crystal & space group & theory & result \\
\hline
Sr4Sn2Sb3P & Cm, monoclinic & HSE06 & average distance from Sb to the nearest atom 2.868 angstrom; average distance from P to the nearest atom 2.697 angstrom \\
Li2LaSbO4 & Imma, orthorhombic & HSE06 & average distance from Sb to the nearest atom 1.920 angstrom \\